DFT results

GGA-PBEsol run on ordered Mg₀.₅Hg₀.₅S in Pmmn, #59 finished: formation energy = -0.71 eV atom⁻¹
HSE06+D3(BJ) run on SbSe₂ in C2/m, #12 finished: formation energy = -0.21 eV atom⁻¹
TM run on HfMo₂SiC₄ in P3m1, #156 finished: formation energy = 0.10 eV atom⁻¹
r²SCAN run on Cd₄HgSe₂Te₃ in R3m, #160 finished: formation energy = -0.54 eV atom⁻¹
RPA@PBEsol run on NiAuAg₂ in R3m, #160 (remark: doubtful: it includes the strain energy of another functional's geometry) finished: formation energy = 0.16 eV atom⁻¹
SevenNet-l3i5 (machine-learned potential) run on dicopper antimonide in Fm3̄m, #225 finished: formation energy = 0.15 eV atom⁻¹; vs lab value: Cu2Sb (P4/nmm): formation enthalpy = -2.74 kcal/mol (298 K)
DFT-LDA run on In₆PAs₃Sb₂ in P4̄m2, #115 (remark: doubtful: it includes the strain energy of another functional's geometry) finished: formation energy = -0.13 eV atom⁻¹
GGA-PBEsol run on Zr₂TiS₃Se₃ in R3, #146 (remark: doubtful: it includes the strain energy of another functional's geometry) finished: formation energy = -1.42 eV atom⁻¹
GGA-PBEsol run on CsLi₂Sb in R3̄m, #166 finished: formation energy = -0.58 eV atom⁻¹
r²SCAN run on Pd3PtAg2Ga2 in I4mm finished: formation energy = -0.46 eV atom⁻¹
r²SCAN run on HfTi₂In₃ in P3̄m1, #164 finished: formation energy = -0.09 eV atom⁻¹
PET-OMAD-S (machine-learned potential) run on Cs3RbCu2AsP in Pm finished: formation energy = -0.30 eV atom⁻¹
GAM run on AlSbSiS in P3m1, #156 (remark: doubtful: it includes the strain energy of another functional's geometry) finished: formation energy = -0.03 eV atom⁻¹
r2SCAN+SOC run on η-AuSn4 in Ccce finished: formation energy = 0.02 eV atom⁻¹; vs lab value: AuSn4 (phase not stated): formation enthalpy = -9.25 kcal/mol, or -0.0802 eV/atom (298.15 K)
r2SCAN+rVV10 run on V₂Ni₂GeSi in P4mm, #99 finished: formation energy = -0.43 eV atom⁻¹
GGA-PBEsol run on Ag₂Al₂SeS₃ in C2, #5 finished: formation energy = -0.72 eV atom⁻¹
HSE run on Pd2Ga3 in P-3m1 finished: formation energy = -0.68 eV atom⁻¹
GGA-PBEsol run on Cu₇Te in Fm3̄m, #225 finished: formation energy = 0.16 eV atom⁻¹
GGA-PBEsol run on ScSO in Cmce, #64 finished: formation energy = -2.54 eV atom⁻¹
HSE run on B₅Al₂P₄As₃ in R3m, #160 (remark: doubtful: it includes the strain energy of another functional's geometry) finished: formation energy = -0.19 eV atom⁻¹
HSE run on cesium telluride in Fm3̄m, #225 finished: formation energy = -1.15 eV atom⁻¹; vs lab value: Cs2Te (Pnma): formation enthalpy = -361.42 kJ/mol, or -1.2486 eV/atom (solution calorimetry)
LAK run on CaBe₅As₄ in P3̄m1, #164 (remark: doubtful: it includes the strain energy of another functional's geometry) finished: formation energy = -0.21 eV atom⁻¹
HSE run on Zr6AuSn in Pm-3 finished: formation energy = -0.39 eV atom⁻¹
optB88-vdW run on Mg₃Zn₃HfO₈ in C2/m, #12 (remark: doubtful: it includes the strain energy of another functional's geometry) finished: formation energy = -2.52 eV atom⁻¹